Within r²SCAN, Sr2Au3Zn4Ga [P-4m2] is found to have a magnitude of e²qQ/h at the Ga site of 21.8 MHz and a frequency of the uppermost Ga NQR line of 10.9 MHz.
Within r²SCAN, Sr3LaRhO6 [No. 167] is found to have a magnitude of e²qQ/h at the O site of 5.44 MHz and a frequency of the uppermost O NQR line of 1.61 MHz.